Simulation summary

transition-state theory on rev-vdW-DF2//r²SCAN+rVV10 gives the reaction OH* + BuNH2 → C4H10N* + H2O (BuNH2 = butylamine) on amorphous Al2O3 with 7.2 OH per 100 Å² of surface (1.11 nm² slab cell, gas phase at 10 Pa) (remark: this method missed its lab check on sticking probabilities; one patch of a glass that a learned potential made; the slab has a lower form) a log10 of the net rate per site in s⁻¹, ignoring competing reactions (150 °C) of -5.6, a log10 of the net rate per site in s⁻¹, ignoring competing reactions (250 °C) of -2.1, a log10 of the net rate per site in s⁻¹, ignoring competing reactions (350 °C) of -1.6 and a log10 of the net rate per site in s⁻¹, ignoring competing reactions (450 °C) of -1.5.
ωB97M-V//ωB97X-D3(BJ) gives gaseous i-C3F7CN (name: heptafluoroisobutyronitrile) a C 2p share of the orbital emptied by vertical ionization of 37 %, a N 2p share of the orbital emptied by vertical ionization of 32 %, a F 2p share of the orbital emptied by vertical ionization of 25 % and a root-mean-square radius of the orbital emptied by vertical ionization of 1.9 Å.
PBEsol on r²SCAN geometries predicts that Sb on Si's site at the stacking fault on (001) in TiSi2 (Fddd) (with a shift of 1/4[110], axes b < a < c) (remark: not checked against measurements) has a segregation energy (on the site nearest the fault plane, negative if bound) of -0.142 eV.
rev-vdW-DF2//r²SCAN+rVV10 gives the reaction O-HfCl(OH)2* + H2O → O-Hf(OH)3* + HCl (co-reactant's ligand exchange; following O-H* + HfCl4 → O-HfCl3* + HCl and then O-HfCl3* + H2O → O-HfCl2(OH)* + HCl and then O-HfCl2(OH)* + H2O → O-HfCl(OH)2* + HCl; the grafted Hf is bonded to one O and one OH of the surface) on α-cristobalite SiO2(101) with 4.9 single Si-OH groups per nm² (1.63 nm² surface cell) (remark: r2SCAN+rVV10 missed its lab check on barriers; the saddle may be that of another motion) an activation barrier (from the adsorbed state) of 0.75 eV, a transition-state energy (relative to the separated reactants) of 0.07 eV, a reverse barrier (from the adsorbed products) of 0.10 eV and an overall barrier (largest rise from any state to a later one, desorption included) of 1.02 eV.
HSE06 on r²SCAN geometries predicts that a Zn atom (bonded to 4 O; 2.19 Å from the defect) at an O vacancy holding two H (charge +2; as one H on metal and a hydroxyl; the missing O was bonded to 2 In and 2 Zn; nearest metals In at 2.0 Å, In at 2.2 Å, Zn at 2.2 Å, Zn at 2.3 Å and Ga at 3.4 Å) in amorphous InGaZnO4 with a low mass density of 5.24 g cm⁻³ (remark: such values missed their lab check; a learned potential made the glass) has a quadrupole coupling C_Q of ⁶⁷Zn of 36.2 MHz.
r²SCAN with half a core hole predicts that an O atom (neighbours Zn at 1.90 Å (which has 4 O), Zn at 1.90 Å (4 O), In at 2.10 Å (5 O)) in non-crystalline In–Ga–Zn oxide with [In]:[Ga]:[Zn] = 1:1:4 (melt-quench model no. 1, without defects, 1 eV smearing, energy calibration from the experimental ZnO peak position) (remark: not checked against measurements; a learned potential made the glass) has a peak cross-section of the O K-edge absorption (1st of 5 peaks) of 0.78 Mb, a peak cross-section of the O K-edge absorption (2nd of 5 peaks) of 0.84 Mb, a peak cross-section of the O K-edge absorption (3rd of 5 peaks) of 0.94 Mb, a peak cross-section of the O K-edge absorption (4th of 5 peaks) of 0.89 Mb and a peak cross-section of the O K-edge absorption (5th of 5 peaks) of 0.50 Mb.
PBEsol ΔSCF on r²SCAN+rVV10 geometries predicts that an F atom (bonded to C; one of 6 alike) of intact adsorbed hexafluorobutadiene on O(2×2)/Ru(0001) surface with hcp-site O at 1/4 ML coverage (0.99 nm⁻² coverage) (remark: not checked against measurements; at best metastable, as a reacted form is lower; a bond of the surface opens) has a core-level F 1s binding-energy shift (relative to F bonded to C in gaseous C4F6, 1.31 Å from its heavy neighbour, after adding the adsorbate-free surface's work function) of -4.09 eV.
B3LYP-D4/C-PCM gives the first transition state in the aqueous cleavage of the Al-O bond of Al(OH)2(H2O)-OAl(OH)2(H2O) (a cluster model of Al2O3) by HO2⁻ (keeping its O-O bond) (3 further explicit waters, etchant at 1 mol/L, a path on which the metal first binds the new group; at this point: Al-O forms) a Al-O distance (bond to the leaving group) of 1.729 Å, a magnitude of the imaginary frequency of 73 cm-1, a Al-O distance (forming bond) of 2.485 Å and an angle between the forming bond and the bond to the leaving group of 87 degrees.
optB88-vdW on rev-vdW-DF2 geometries predicts that an ordered monolayer of the thiol C11H22S (R-SH → RS* + ½ H2, R = undec-10-enyl) on pristine Cu(111) (molecular coverage 3.64 nm⁻², 1 per periodic cell) (remark: not checked against measurements; noisy by about 0.05 eV) has a work function of the uncoated surface of 5.08 eV.
HSE06+rVV10 on r²SCAN+rVV10 geometries gives Y single atom on free-standing graphene with a V_C defect whose 3 nearest-neighbour atoms are substituted by N (remark: not checked against measurements; the highest hop lies on one face, not in the crossing; leaving the opening costs more) a barrier to pass through the sheet from where it lands of 3.46 eV.
HSE gives a Si vacancy near the interface of SiO2 on the polar faces of 4H-SiC (3.8 Å into the 4H-SiC from interface 2, the C face, (000-1), of 4H-SiC against SiO2, at a site bonded to 4 C) (remark: one site in one model) a net spin moment (charge state -3) of 1 μB, a shortest distance across the vacancy, C-C (charge state -3) of 3.31 Å and a largest Hirshfeld spin of one atom, on C (charge state -3) of 0.56 μB.
binary-encounter-Bethe (BEB) theory on Hartree-Fock orbitals with an ωB97M-V threshold predicts that gaseous HOCH2CH2OH (name: ethylene glycol) (remark: not checked against measurements) has an electron-impact ionization rate coefficient (Maxwellian electrons, kT = 2 eV) of 9.6e-17 m³/s, an electron-impact ionization rate coefficient (Maxwellian electrons, kT = 3 eV) of 9.5e-16 m³/s, an electron-impact ionization rate coefficient (Maxwellian electrons, kT = 5 eV) of 7.5e-15 m³/s and an electron-impact ionization rate coefficient (Maxwellian electrons, kT = 10 eV) of 4.7e-14 m³/s.
DD-PBE0 gives N_O in amorphous In-Ga-Zn-O (In:Ga:Zn = 5:1:6) (on a fourfold-coordinated O site with In neighbors at 1.99, 2.19, 2.20 and 2.24 Å in the defect-free host) (remark: a learned potential made the glass; not checked against measurements, and a related check on crystals missed; one site in one model) a reaction energy of filling the O vacancy (negative if favourable) (from ½N2, charge 0 when empty and -1 when filled, Fermi level at the conduction band minimum) of 0.53 eV and a reaction energy of filling the O vacancy (negative if favourable) (from ½N2, charge +2 when empty and -1 when filled, Fermi level at the conduction band minimum) of -0.07 eV.
binary-encounter-Bethe (BEB) theory on Hartree-Fock orbitals with an ωB97M-V threshold gives gaseous ScMe2(OH) (name: hydroxodimethylscandium) (remark: not checked against measurements; Hartree-Fock's electronic state may differ from DFT's) an electron-impact ionization rate coefficient (Maxwellian electrons, kT = 2 eV) of 4e-16 m³/s, an electron-impact ionization rate coefficient (Maxwellian electrons, kT = 3 eV) of 2.9e-15 m³/s, an electron-impact ionization rate coefficient (Maxwellian electrons, kT = 5 eV) of 1.8e-14 m³/s and an electron-impact ionization rate coefficient (Maxwellian electrons, kT = 10 eV) of 8.6e-14 m³/s.
RPBE predicts that a C interstitial defect in hcp Co (P6_3/mmc) (at the global minimum of its migration energy profile) (remark: this method missed its lab check) has a lowest principal value of the elastic dipole (positive if it expands the crystal) of 8.1 eV, a middle principal value of the elastic dipole (positive if it expands the crystal) of 8.8 eV and a highest principal value of the elastic dipole (positive if it expands the crystal) of 8.8 eV.
a mean-field microkinetic model on r²SCAN+rVV10//rev-vdW-DF2 (worse than guessing on published processes) gives thermal ALD of CoAl on Al/Co-terminated CoAl(110) from Co(CO)3(NO), then Al(CH3CH(CH2)CH3)3 (doses: 10 Pa for 2 s then 100 Pa for 10 s, with 5 s purges) (remark: this model missed its lab check; growth from the precursor alone may be false; the model has no sink for the precursor's carbon, so any that stays limits growth; saturation is unsure, as dense layers rebuild the surface; the slab's lower magnetic state isn't used; no growth of CoAl, with solid AlN favoured; that may be false, as this functional puts deposition too far uphill; not yet steady) a net Al growth per cycle (300 °C) of 0.00 atoms/nm² and a net Co growth per cycle (300 °C) of 0.018 atoms/nm².
HSE06 ΔSCF gives an O atom (bonded to 1 Si at 1.61 Å and 2 Hf at 2.20 to 2.34 Å; 4.7 Å from the defect's centre; 0.2 Å into the monoclinic HfO2 from the interface) at an O vacancy with 2 La in place of 2 Hf beside it (charge -2; 1.0 Å into the monoclinic HfO2 from the interface) in a stack of m-HfO2(001) on a-SiO2 (remark: atoms' shifts narrowly missed their lab check; one small model of the interface; includes a wider rearrangement of the stack) a core-level O 1s binding-energy shift (relative to the same atom without the defect) of -0.41 eV.
r²SCAN ΔSCF on r²SCAN+rVV10 geometries gives a C atom (in C6H6N; bonded to N and 2 C) of the adsorbed product of the step OH* + aniline → NHPh* + H2O on bixbyite-phase In2O3(111) after hydroxylation, with 3.4 OH/nm² in bridging positions (0.56 nm⁻² coverage) (remark: not checked against measurements; the product may have lower forms) a core-level C 1s binding-energy shift (relative to C bonded to N and 2 C in gaseous aniline) of -1.33 eV, an initial-state part of the C 1s shift (relative to C bonded to N and 2 C in gaseous aniline) of 0.08 eV and a final-state (screening) part of the C 1s shift (relative to C bonded to N and 2 C in gaseous aniline) of -1.41 eV.
optB88-vdW//rev-vdW-DF2 gives the surface reaction NH3_ads + I_ads → NH2_ads + HI_ads on Si-terminated CoSi2(111) (remark: the same calculation in rev-vdW-DF2 missed its lab check) an activation barrier from the separately adsorbed reactants of 1.41 eV.
ωB97M-V//ωB97X-D3(BJ) gives loss of H⁻ from gaseous CHI⁻ to give CI (remark: not checked against measurements) a dissociation energy at 0 K of 4.45 eV.
B2GP-PLYP-D3(BJ)//ωB97X-D3(BJ) gives the gas-phase dissociative ionization e⁻ + AlCl2(dmp) → AlCl2⁺ + dmp + 2 e⁻ (dmp: 3-dimethylaminopropyl) (remark: not checked against measurements) a thermochemical threshold energy at 0 K of 12.57 eV.
HSE gives As on Ge's site in diamond-cubic Ge (Fd-3m) (in its lowest form at each charge) an isotropic principal value of the elastic dipole (positive if it expands the crystal) (charge +1, Fermi level at the valence band top) of 1.0 eV.
r²SCAN+rVV10 gives Ce-alloyed polar Pca2₁ Hf0.5Zr0.5O2 with Ce on 6.25% of cation sites ((111) thin film under -3% biaxial strain, one quasirandom Hf15Zr15Ce2O64 supercell) (remark: not checked against measurements) a lattice constant a of 5.193 Å, a lattice constant b of 5.023 Å and a lattice constant c of 5.054 Å.
HSE gives Zr on Al's site next to interstitial H in wurtzite AlN (P63mc) (in its lowest form at each charge) (remark: not checked against measurements) a lowest principal value of the elastic dipole (positive if it expands the crystal) (charge -1, Fermi level at the valence band top) of 7.4 eV, a middle principal value of the elastic dipole (positive if it expands the crystal) (charge -1, Fermi level at the valence band top) of 22.3 eV and a highest principal value of the elastic dipole (positive if it expands the crystal) (charge -1, Fermi level at the valence band top) of 24.4 eV.